Compound  Case  Method  Remark  Initial-state contribution to the O 1s binding energy shift from the average over O atoms in the defect-free film [eV]  Defect-induced initial-state shift in the O 1s binding energy of the same atom [eV]
InGaZnO4 (amorphous)  O atom (bonded to 3 Ga; 3.04 Å from the defect) at an O vacancy (charge 0; the missing O was bonded to 1 In, 1 Ga and 1 Zn; nearest metals In at 1.6 Å, Ga at 1.7 Å, Zn at 2.2 Å, Zn at 3.0 Å and Ga at 3.6 Å)  r2SCAN  not checked against measurements; a learned potential made the glass; with the core hole its sign may differ  0.76  0.03